{"formula": "orthorhombic Y4Zn3Al", "sg": "Pmmm", "case": "Zr atom occupying an Y lattice site (ZrY) (next to 2 Al and 6 Zn), on 1 of 16 sublattice sites", "xc": "optB88-vdW", "density of states within about 0.4 eV of the Fermi energy [states/eV per atom]": 0.810}
{"formula": "HfRuPdGa", "sg": "I-4m2", "case": "(100) surface, 6.3 Å film", "xc": "HSEsol", "density of states within about 0.2 eV of the Fermi energy [states/eV per atom]": 0.509}
{"formula": "monoclinic HfZr2TiS8", "sg": "Pm", "case": "free-standing 2D crystal, 1 ML", "xc": "LDA", "IP [eV]": 6.4}
{"formula": "trigonal Co2Al2Ge", "sg": "P-3m1", "case": "neutral Co interstitial (Co_i), supercell size: 30 atoms, reference: pure elements", "xc": "AM05", "remark": "doubtful: it includes the strain energy of another functional's geometry", "formation energy [eV]": -1.1}
{"formula": "trigonal TaSn3S2Se6", "sg": "P3m1", "case": "neutral missing S atom (VS) (next to 3 Ta), supercell size: 36 atoms, reference: pure elements", "xc": "r2SCAN+D3(BJ)", "formation energy [eV]": 2.9}
{"formula": "Au6Cu5In", "case": "(001)-cut slab, ~13 Å slab cut parallel to the {110} planes of the cubic parent structure", "xc": "PBEsol", "density of states within about 0.2 eV of the Fermi energy [states/eV per atom]": 0.294}
{"formula": "HgCd3Te4", "sg": "Cm", "xc": "HSEsol", "calculated VBM–CBM gap [eV]": 0.9, "measured": "Cd0.75Hg0.25Te (alloy, F-43m): optical gap = 1.15 eV (film, electrodeposited as x = 0.72, annealed at 300 C with Hg loss, optical absorption)"}
{"formula": "Li2BaMg2Si2", "sg": "R-3m", "case": "(10-10) surface, 6.5 Å film", "xc": "rMS-RPBEl", "calculated VBM–CBM gap [eV]": 0.0}
{"formula": "orthorhombic CaMgIn", "sg": "Pnma", "case": "(001) facet, t_film = 13.1 Å", "xc": "AM05", "remark": "doubtful: it includes the strain energy of another functional's geometry", "surface formation energy [J m-2]": 0.9}
{"formula": "hexagonal NaBeSb", "sg": "P6_3/mmc", "case": "Se atom occupying a Sb lattice site (SeSb), on 1 of 8 sublattice sites", "xc": "r2SCAN", "ΔE_sub [eV]": -0.1}
{"formula": "tetragonal Sc2Zr2BiAs", "sg": "I4mm", "case": "neutral Zr on the Bi site (ZrBi), 30-atom host supercell", "xc": "vdW-DF3-opt2", "density of states within about 0.4 eV of the Fermi energy [states/eV per atom]": 0.906}
{"formula": "monoclinic GaAlB2P4", "sg": "Cm", "case": "neutral P on the Ga site (PGa), supercell size: 32 atoms, reference: pure elements", "xc": "LDA", "remark": "doubtful: it includes the strain energy of another functional's geometry", "formation energy [eV]": 1.7}
{"formula": "monoclinic Ga2Te4Se", "sg": "C2/m", "xc": "rVV10", "remark": "doubtful: the gap is so narrow that the bands may be inverted", "m_h* (harmonic average over directions) [m_0]": 0.270}
{"formula": "rhombohedral CaS2C2O6F6", "sg": "R-3", "xc": "SevenNet-0+D3(BJ) (machine-learned potential)", "ΔH_f [eV per atom]": -1.8}
{"formula": "trigonal BaTa2O6 (barium metatantalate)", "sg": "P-31m", "xc": "PBEsol", "elastic-constant Debye temperature T_D [K]": 310.4}
{"formula": "trigonal Hf2Zr3N4", "sg": "P-3m1", "case": "(10-11) facet, t_film = 10.9 Å", "xc": "TM", "calculated VBM–CBM gap [eV]": 0.0}
{"formula": "monoclinic SrPd6In6", "sg": "C2/m", "case": "neutral missing In atom (VIn) (site 3 of 3), supercell size: 26 atoms, reference: pure elements", "xc": "HSE06", "remark": "doubtful: it includes the strain energy of another functional's geometry", "formation energy [eV]": 1.8}
{"formula": "Sr6Zn5Al", "sg": "Cmmm", "case": "Ba substituting for Sr (8-fold site), 8.33% Ba", "xc": "optB88-vdW", "density of states within about 0.4 eV of the Fermi energy [states/eV per atom]": 0.641}
{"formula": "Mg3Ge2", "sg": "P43212", "xc": "r2SCAN+SOC", "remark": "doubtful: it includes the strain energy of another functional's geometry", "ΔH_f [eV per atom]": -0.1}
{"formula": "rhombohedral TaVCrC2", "sg": "R3m", "case": "(11-20) facet, t_film = 8.9 Å", "xc": "PBEsol", "work function Φ [eV]": 4.0}
{"formula": "Fe4ZnGa", "sg": "C2/m", "case": "(010) surface, 8.1 Å film", "xc": "r2SCAN", "surface formation energy [J m-2]": 2.0}
{"formula": "orthorhombic Ti3Ru", "sg": "Cmcm", "case": "(010) facet, t_film = 4.4 Å", "xc": "r2SCAN+rVV10+SOC", "remark": "doubtful: it includes the strain energy of another functional's geometry", "surface formation energy [J m-2]": 2.3}
{"formula": "tetragonal Zr3RuFe2", "sg": "P4/mmm", "case": "(101) facet, t_film = 12.0 Å", "xc": "PBEsol", "remark": "doubtful", "magnetic moment [Bohr magnetons per atom]": 0.1}
{"formula": "CaMg5Se6", "sg": "C2/m", "case": "neutral Mg vacancy (site 3 of 3), 36-atom cell", "xc": "r2SCAN", "remark": "doubtful: the moment doesn't fit the electron count, so bands are partly filled on this k-mesh", "calculated maximum gap around the Fermi energy [eV]": 2.902, "calculated highest occupied to lowest unoccupied eigenvalue gap [eV]": 0.000}